Relaxed structures from a DFT study of the etch step (*Ge)(*Si)GeF2 + HF(g) → (*Ge)GeF3 + *SiH (HF breaking the Ge-Si back bond; once the site has reacted with 1 HF) on Si0.5Ge0.5(100)-(2×1), with one H on each dimer atom

They can include metastable forms, forms that only their symmetry keeps from distorting, and reference structures, such as a clean host or a free molecule. Many lattices were held, and may come from another functional. Learned potentials proposed many of the starting structures, and made any amorphous part.

A slab (3 F, 28 Ge, 25 H and 28 Si atoms), relaxed in r2SCAN+rVV10 with the first 32 atoms held:
84
Lattice="11.0667 0 0 0 11.0667 0 0 0 25" pbc="T T F"
H 3.598 0.842 6.015
H 9.121 0.841 6.005
H 4.704 1.916 6.021
H 10.257 1.954 6.036
H 0.807 3.582 6.037
H 6.372 3.599 6.016
H 1.93 4.685 6.029
H 7.483 4.721 6.046
H 9.133 6.326 6.044
H 3.584 6.371 6
H 4.724 7.489 6.036
H 10.237 7.505 6.044
H 0.831 9.102 6.049
H 6.342 9.119 6.042
H 1.928 10.234 6.016
H 7.467 10.225 6.018
Ge 2.767 0 6.959
Ge 8.3 0 6.959
Si 0 2.767 6.959
Ge 5.533 2.767 6.959
Ge 2.767 5.533 6.959
Si 8.3 5.533 6.959
Si 0 8.3 6.959
Si 5.533 8.3 6.959
Si 1.383 1.383 8.343
Ge 6.917 1.383 8.343
Si 4.15 4.15 8.343
Ge 9.683 4.15 8.343
Si 1.383 6.917 8.343
Si 6.917 6.917 8.343
Ge 4.15 9.683 8.343
Ge 9.683 9.683 8.343
Si 2.73 2.79 9.673
Si 0.049 5.528 9.705
Ge 5.53 5.539 9.728
Ge 2.758 8.277 9.747
Si 8.274 8.291 9.684
Si 5.533 11.051 9.721
Ge 11.061 0.051 9.767
Ge 8.327 2.746 9.791
Ge 4.094 1.363 11.035
Ge 9.68 6.916 11.029
Si 1.37 4.124 11.096
Si 6.933 4.172 11.072
Si 1.4 9.704 11.059
Ge 6.911 9.659 11.131
Si 9.706 1.402 11.237
Ge 4.164 6.927 11.239
Ge 5.527 2.781 12.378
Si 8.277 5.55 12.38
Ge 0.001 8.379 12.417
Si 2.726 11.018 12.429
Si 0.044 2.789 12.546
Ge 2.729 5.456 12.592
Si 5.595 8.302 12.632
Ge 8.309 11.042 12.615
Si 1.412 1.323 13.826
Si 4.178 9.785 13.84
Ge 6.835 1.442 13.935
Ge 9.635 4.225 13.853
Si 7 6.833 13.886
Ge 1.241 6.909 13.9
Si 9.734 9.638 13.939
Ge 4.239 4.095 13.968
Si 4.972 0.518 15.12
Ge 3.217 2.218 15.148
Ge 2.894 8.208 15.106
Si 11.033 0.068 15.193
Ge 7.781 3.321 15.165
Si 6.075 5.079 15.159
Si 10.504 6.028 15.166
Ge 8.804 7.782 15.163
F 3.984 6.908 15.594
H 10.108 1.027 15.865
H 0.748 10.432 16.243
H 5.299 0.151 16.54
H 10.888 5.627 16.548
H 2.806 2.534 16.602
H 8.214 2.947 16.601
H 5.803 5.417 16.578
H 8.425 8.128 16.612
F 5.876 8.708 16.63
F 2.451 8.811 16.687
H 5.612 9.587 16.795

A slab (3 F, 28 Ge, 25 H and 28 Si atoms), relaxed in r2SCAN+rVV10 with the first 32 atoms held:
84
Lattice="11.0667 0 0 0 11.0667 0 0 0 25" pbc="T T F"
H 3.598 0.842 6.015
H 9.121 0.841 6.005
H 4.704 1.916 6.021
H 10.257 1.954 6.036
H 0.807 3.582 6.037
H 6.372 3.599 6.016
H 1.93 4.685 6.029
H 7.483 4.721 6.046
H 9.133 6.326 6.044
H 3.584 6.371 6
H 4.724 7.489 6.036
H 10.237 7.505 6.044
H 0.831 9.102 6.049
H 6.342 9.119 6.042
H 1.928 10.234 6.016
H 7.467 10.225 6.018
Ge 2.767 0 6.959
Ge 8.3 0 6.959
Si 0 2.767 6.959
Ge 5.533 2.767 6.959
Ge 2.767 5.533 6.959
Si 8.3 5.533 6.959
Si 0 8.3 6.959
Si 5.533 8.3 6.959
Si 1.383 1.383 8.343
Ge 6.917 1.383 8.343
Si 4.15 4.15 8.343
Ge 9.683 4.15 8.343
Si 1.383 6.917 8.343
Si 6.917 6.917 8.343
Ge 4.15 9.683 8.343
Ge 9.683 9.683 8.343
Si 2.73 2.789 9.67
Si 0.048 5.529 9.705
Ge 5.538 5.531 9.728
Ge 2.758 8.277 9.747
Si 8.272 8.294 9.684
Si 5.531 11.053 9.722
Ge 11.061 0.05 9.769
Ge 8.331 2.743 9.795
Ge 4.092 1.368 11.035
Ge 9.679 6.92 11.027
Si 1.368 4.12 11.09
Si 6.937 4.167 11.076
Si 1.402 9.705 11.062
Ge 6.912 9.664 11.131
Si 9.71 1.4 11.244
Ge 4.173 6.925 11.232
Ge 5.531 2.775 12.383
Si 8.279 5.552 12.379
Ge 0.004 8.379 12.419
Si 2.723 11.026 12.43
Si 0.052 2.788 12.552
Ge 2.744 5.442 12.576
Si 5.594 8.303 12.63
Ge 8.31 11.038 12.621
Si 1.42 1.326 13.847
Si 4.191 9.807 13.83
Ge 6.825 1.429 13.943
Ge 9.635 4.227 13.853
Si 7.009 6.841 13.885
Ge 1.245 6.874 13.877
Si 9.743 9.638 13.948
Ge 4.23 4.078 13.972
Si 6.076 5.074 15.137
Ge 2.796 8.303 15.053
Si 10.924 0.179 15.19
Si 4.998 0.487 15.172
Ge 3.242 2.191 15.171
Ge 7.778 3.317 15.16
Si 10.507 6.028 15.168
Ge 8.811 7.788 15.172
H 9.903 1.207 15.55
F 3.895 7.153 15.907
H 0.449 10.739 16.449
H 5.778 5.431 16.55
H 10.9 5.625 16.547
H 5.165 7.929 16.463
F 2.127 9.049 16.486
H 5.34 0.084 16.559
H 2.817 2.541 16.613
H 8.192 2.976 16.608
H 8.439 8.135 16.62
F 5.896 8.518 16.571

A slab (3 F, 28 Ge, 25 H and 28 Si atoms), relaxed in r2SCAN+rVV10 with the first 32 atoms held:
84
Lattice="11.0667 0 0 0 11.0667 0 0 0 25" pbc="T T F"
H 3.598 0.842 6.015
H 9.121 0.841 6.005
H 4.704 1.916 6.021
H 10.257 1.954 6.036
H 0.807 3.582 6.037
H 6.372 3.599 6.016
H 1.93 4.685 6.029
H 7.483 4.721 6.046
H 9.133 6.326 6.044
H 3.584 6.371 6
H 4.724 7.489 6.036
H 10.237 7.505 6.044
H 0.831 9.102 6.049
H 6.342 9.119 6.042
H 1.928 10.234 6.016
H 7.467 10.225 6.018
Ge 2.767 0 6.959
Ge 8.3 0 6.959
Si 0 2.767 6.959
Ge 5.533 2.767 6.959
Ge 2.767 5.533 6.959
Si 8.3 5.533 6.959
Si 0 8.3 6.959
Si 5.533 8.3 6.959
Si 1.383 1.383 8.343
Ge 6.917 1.383 8.343
Si 4.15 4.15 8.343
Ge 9.683 4.15 8.343
Si 1.383 6.917 8.343
Si 6.917 6.917 8.343
Ge 4.15 9.683 8.343
Ge 9.683 9.683 8.343
Si 2.729 2.792 9.671
Si 0.051 5.527 9.705
Ge 5.533 5.535 9.73
Ge 2.756 8.276 9.748
Si 8.275 8.292 9.684
Si 5.532 11.052 9.72
Ge 11.06 0.05 9.768
Ge 8.329 2.745 9.792
Ge 4.096 1.371 11.029
Ge 9.684 6.918 11.028
Si 1.371 4.123 11.098
Si 6.936 4.169 11.073
Si 1.4 9.704 11.062
Ge 6.913 9.662 11.128
Si 9.712 1.406 11.24
Ge 4.161 6.921 11.238
Ge 5.529 2.781 12.379
Si 8.283 5.549 12.375
Ge 0.006 8.375 12.422
Si 2.724 11.033 12.419
Si 0.051 2.792 12.557
Ge 2.736 5.444 12.6
Si 5.589 8.303 12.621
Ge 8.309 11.048 12.611
Si 1.425 1.326 13.841
Si 4.19 9.818 13.815
Ge 6.83 1.437 13.932
Ge 9.634 4.23 13.859
Si 6.993 6.827 13.869
Ge 1.239 6.89 13.911
Si 9.733 9.641 13.932
Ge 4.236 4.074 13.983
Ge 2.902 8.234 15.052
Si 11.022 0.077 15.19
Si 5.013 0.482 15.163
Ge 3.248 2.182 15.175
Ge 7.782 3.314 15.164
Si 6.078 5.072 15.152
Si 10.487 6.038 15.184
Ge 8.781 7.796 15.153
F 4.091 7.055 15.618
H 10.086 1.043 15.835
H 0.713 10.453 16.264
H 5.371 0.04 16.536
H 2.822 2.523 16.619
H 8.208 2.95 16.602
H 5.807 5.42 16.569
H 10.862 5.641 16.569
H 8.348 8.164 16.587
F 2.423 8.804 16.671
H 3.722 9.034 17.717
F 4.536 9.23 18.137

A slab (3 F, 28 Ge, 25 H and 28 Si atoms), relaxed in r2SCAN+rVV10 with the first 32 atoms held:
84
Lattice="11.0667 0 0 0 11.0667 0 0 0 25" pbc="T T F"
H 3.598 0.842 6.015
H 9.121 0.841 6.005
H 4.704 1.916 6.021
H 10.257 1.954 6.036
H 0.807 3.582 6.037
H 6.372 3.599 6.016
H 1.93 4.685 6.029
H 7.483 4.721 6.046
H 9.133 6.326 6.044
H 3.584 6.371 6
H 4.724 7.489 6.036
H 10.237 7.505 6.044
H 0.831 9.102 6.049
H 6.342 9.119 6.042
H 1.928 10.234 6.016
H 7.467 10.225 6.018
Ge 2.767 0 6.959
Ge 8.3 0 6.959
Si 0 2.767 6.959
Ge 5.533 2.767 6.959
Ge 2.767 5.533 6.959
Si 8.3 5.533 6.959
Si 0 8.3 6.959
Si 5.533 8.3 6.959
Si 1.383 1.383 8.343
Ge 6.917 1.383 8.343
Si 4.15 4.15 8.343
Ge 9.683 4.15 8.343
Si 1.383 6.917 8.343
Si 6.917 6.917 8.343
Ge 4.15 9.683 8.343
Ge 9.683 9.683 8.343
Si 2.73 2.789 9.67
Si 0.051 5.526 9.705
Ge 5.534 5.536 9.73
Ge 2.756 8.278 9.748
Si 8.273 8.292 9.684
Si 5.53 11.052 9.719
Ge 11.062 0.05 9.77
Ge 8.332 2.745 9.792
Ge 4.095 1.369 11.032
Ge 9.685 6.919 11.026
Si 1.369 4.117 11.095
Si 6.938 4.169 11.071
Si 1.404 9.707 11.067
Ge 6.907 9.661 11.126
Si 9.715 1.405 11.242
Ge 4.161 6.923 11.237
Ge 5.532 2.78 12.374
Si 8.284 5.549 12.374
Ge 0.01 8.373 12.421
Si 2.723 11.036 12.433
Si 0.056 2.787 12.565
Ge 2.74 5.435 12.587
Si 5.583 8.306 12.629
Ge 8.304 11.045 12.601
Si 4.185 9.822 13.836
Si 1.43 1.327 13.865
Ge 6.828 1.433 13.925
Ge 9.634 4.228 13.857
Si 6.992 6.826 13.869
Ge 1.243 6.876 13.898
Si 9.728 9.64 13.922
Ge 4.234 4.067 13.973
Si 6.074 5.066 15.141
Ge 8.786 7.794 15.148
Ge 2.893 8.219 15.053
Si 10.981 0.096 15.187
Si 5.018 0.494 15.174
Ge 3.253 2.193 15.196
Ge 7.779 3.311 15.155
Si 10.491 6.035 15.18
F 4.091 7.076 15.665
H 10.018 1.08 15.763
H 0.595 10.483 16.313
H 5.436 0.052 16.528
H 2.84 2.59 16.623
H 8.202 2.952 16.597
H 5.804 5.412 16.56
H 10.868 5.642 16.566
H 8.36 8.163 16.584
F 2.31 8.756 16.657
H 2.651 10.187 17.284
F 2.869 0.013 17.501

A slab (3 F, 28 Ge, 25 H and 28 Si atoms), relaxed in r2SCAN+rVV10 with the first 32 atoms held:
84
Lattice="11.0667 0 0 0 11.0667 0 0 0 25" pbc="T T F"
H 3.598 0.842 6.015
H 9.121 0.841 6.005
H 4.704 1.916 6.021
H 10.257 1.954 6.036
H 0.807 3.582 6.037
H 6.372 3.599 6.016
H 1.93 4.685 6.029
H 7.483 4.721 6.046
H 9.133 6.326 6.044
H 3.584 6.371 6
H 4.724 7.489 6.036
H 10.237 7.505 6.044
H 0.831 9.102 6.049
H 6.342 9.119 6.042
H 1.928 10.234 6.016
H 7.467 10.225 6.018
Ge 2.767 0 6.959
Ge 8.3 0 6.959
Si 0 2.767 6.959
Ge 5.533 2.767 6.959
Ge 2.767 5.533 6.959
Si 8.3 5.533 6.959
Si 0 8.3 6.959
Si 5.533 8.3 6.959
Si 1.383 1.383 8.343
Ge 6.917 1.383 8.343
Si 4.15 4.15 8.343
Ge 9.683 4.15 8.343
Si 1.383 6.917 8.343
Si 6.917 6.917 8.343
Ge 4.15 9.683 8.343
Ge 9.683 9.683 8.343
Si 2.726 2.801 9.654
Si 0.049 5.531 9.711
Ge 5.526 5.536 9.725
Ge 2.752 8.277 9.747
Si 8.282 8.29 9.705
Si 5.541 11.049 9.719
Ge 11.055 0.046 9.766
Ge 8.328 2.744 9.791
Ge 4.116 1.406 10.991
Si 1.355 4.104 11.089
Si 6.938 4.179 11.064
Ge 9.72 6.933 11.07
Si 1.419 9.727 11.06
Si 9.7 1.391 11.239
Ge 4.15 6.915 11.235
Ge 6.893 9.646 11.152
Si 2.748 0.029 12.365
Ge 5.542 2.784 12.375
Si 8.271 5.559 12.372
Ge 0.061 8.416 12.481
Si 0.031 2.777 12.554
Ge 2.741 5.403 12.578
Si 5.537 8.296 12.647
Ge 8.306 11.032 12.624
Si 1.429 1.329 13.822
Ge 9.575 4.181 13.835
Si 4.105 9.822 13.783
Ge 6.797 1.4 13.936
Ge 1.22 6.79 13.909
Si 6.969 6.825 13.87
Ge 4.234 4.056 13.984
Si 9.739 9.646 13.97
H 3.028 9.131 14.549
Si 4.962 0.451 15.141
Ge 8.771 7.775 15.146
Ge 3.232 2.182 15.181
Ge 7.745 3.272 15.162
Si 6.071 5.059 15.153
Si 10.424 5.97 15.152
Si 0.067 11.065 15.208
Ge 2.643 7.207 15.846
F 4.375 7.471 15.754
H 10.299 0.912 16.04
H 0.937 10.267 16.114
H 5.333 0.007 16.513
H 10.823 5.598 16.537
H 2.804 2.538 16.617
H 8.2 2.93 16.598
H 5.783 5.407 16.567
H 8.356 8.124 16.59
F 2.67 5.658 16.651
F 2.181 8.29 17.114

A slab (3 F, 28 Ge, 25 H and 28 Si atoms), relaxed in r2SCAN+rVV10 with the first 32 atoms held:
84
Lattice="11.0667 0 0 0 11.0667 0 0 0 25" pbc="T T F"
H 3.598 0.842 6.015
H 9.121 0.841 6.005
H 4.704 1.916 6.021
H 10.257 1.954 6.036
H 0.807 3.582 6.037
H 6.372 3.599 6.016
H 1.93 4.685 6.029
H 7.483 4.721 6.046
H 9.133 6.326 6.044
H 3.584 6.371 6
H 4.724 7.489 6.036
H 10.237 7.505 6.044
H 0.831 9.102 6.049
H 6.342 9.119 6.042
H 1.928 10.234 6.016
H 7.467 10.225 6.018
Ge 2.767 0 6.959
Ge 8.3 0 6.959
Si 0 2.767 6.959
Ge 5.533 2.767 6.959
Ge 2.767 5.533 6.959
Si 8.3 5.533 6.959
Si 0 8.3 6.959
Si 5.533 8.3 6.959
Si 1.383 1.383 8.343
Ge 6.917 1.383 8.343
Si 4.15 4.15 8.343
Ge 9.683 4.15 8.343
Si 1.383 6.917 8.343
Si 6.917 6.917 8.343
Ge 4.15 9.683 8.343
Ge 9.683 9.683 8.343
Si 2.726 2.801 9.655
Si 0.049 5.531 9.71
Ge 5.526 5.536 9.724
Ge 2.753 8.276 9.746
Si 8.284 8.289 9.706
Si 5.54 11.049 9.719
Ge 11.055 0.046 9.766
Ge 8.328 2.744 9.791
Ge 4.116 1.407 10.992
Si 1.356 4.106 11.089
Si 6.939 4.18 11.063
Ge 9.722 6.932 11.071
Si 1.419 9.726 11.06
Si 9.701 1.392 11.239
Ge 4.151 6.915 11.234
Ge 6.895 9.646 11.151
Si 2.748 0.029 12.363
Ge 5.543 2.785 12.375
Si 8.272 5.559 12.373
Ge 0.066 8.414 12.484
Si 0.032 2.778 12.553
Ge 2.743 5.403 12.578
Si 5.539 8.296 12.645
Ge 8.308 11.032 12.623
Si 1.429 1.33 13.82
Ge 9.575 4.181 13.837
Si 4.105 9.82 13.78
Ge 6.797 1.399 13.935
Ge 1.226 6.787 13.915
Si 6.971 6.826 13.87
Ge 4.235 4.057 13.984
Si 9.741 9.646 13.969
H 3.03 9.122 14.541
Si 4.962 0.448 15.139
Ge 8.773 7.775 15.147
Si 0.062 0.007 15.207
Ge 3.234 2.181 15.178
Ge 7.744 3.272 15.163
Si 6.073 5.059 15.153
Si 10.425 5.969 15.155
F 4.374 7.477 15.771
Ge 2.644 7.206 15.858
H 10.287 0.926 16.025
H 0.925 10.281 16.122
H 5.334 0.007 16.512
H 10.82 5.593 16.54
H 2.804 2.531 16.614
H 8.197 2.934 16.601
H 5.789 5.409 16.567
H 8.355 8.125 16.589
F 2.673 5.663 16.674
F 2.169 8.3 17.112

A slab (3 F, 28 Ge, 25 H and 28 Si atoms), relaxed in r2SCAN+rVV10 with the first 32 atoms held:
84
Lattice="11.0667 0 0 0 11.0667 0 0 0 25" pbc="T T F"
H 3.598 0.842 6.015
H 9.121 0.841 6.006
H 4.704 1.916 6.021
H 10.257 1.954 6.036
H 0.807 3.582 6.037
H 6.372 3.599 6.017
H 1.93 4.685 6.029
H 7.483 4.721 6.046
H 9.133 6.326 6.044
H 3.584 6.371 6
H 4.724 7.488 6.036
H 10.237 7.505 6.044
H 0.831 9.102 6.049
H 6.342 9.119 6.042
H 1.928 10.234 6.017
H 7.467 10.225 6.018
Ge 2.767 0 6.959
Ge 8.3 0 6.959
Si 0 2.767 6.959
Ge 5.533 2.767 6.959
Ge 2.767 5.533 6.959
Si 8.3 5.533 6.959
Si 0 8.3 6.959
Si 5.533 8.3 6.959
Si 1.383 1.383 8.343
Ge 6.917 1.383 8.343
Si 4.15 4.15 8.343
Ge 9.683 4.15 8.343
Si 1.383 6.917 8.343
Si 6.917 6.917 8.343
Ge 4.15 9.683 8.343
Ge 9.683 9.683 8.343
Si 2.726 2.8 9.654
Si 0.049 5.531 9.711
Ge 5.527 5.536 9.726
Ge 2.752 8.277 9.748
Si 8.282 8.29 9.706
Si 5.541 11.048 9.72
Ge 11.054 0.046 9.766
Ge 8.328 2.743 9.792
Ge 4.116 1.406 10.993
Si 1.354 4.102 11.088
Si 6.938 4.178 11.065
Ge 9.72 6.932 11.069
Si 1.419 9.728 11.061
Si 9.699 1.39 11.24
Ge 4.15 6.915 11.234
Ge 6.893 9.644 11.154
Si 2.747 0.029 12.366
Ge 5.544 2.782 12.378
Si 8.272 5.558 12.373
Ge 0.06 8.417 12.48
Si 0.031 2.775 12.555
Ge 2.742 5.4 12.574
Si 5.537 8.296 12.648
Ge 8.306 11.03 12.626
Si 1.427 1.328 13.825
Ge 9.573 4.178 13.837
Si 4.105 9.822 13.784
Ge 6.798 1.397 13.94
Ge 1.217 6.785 13.9
Si 6.969 6.823 13.87
Ge 4.233 4.056 13.985
Si 9.739 9.644 13.972
H 3.027 9.131 14.549
Si 4.96 0.45 15.144
Ge 8.771 7.772 15.147
Si 0.057 0.006 15.212
Ge 3.23 2.182 15.182
Ge 7.743 3.272 15.165
Si 6.071 5.058 15.156
Si 10.425 5.967 15.152
F 4.38 7.447 15.712
Ge 2.645 7.211 15.827
H 10.278 0.929 16.023
H 0.917 10.287 16.138
H 5.33 0.005 16.516
H 10.826 5.597 16.537
H 2.802 2.536 16.619
H 8.2 2.931 16.601
H 5.785 5.406 16.57
H 8.356 8.12 16.592
F 2.661 5.676 16.66
F 2.213 8.319 17.086
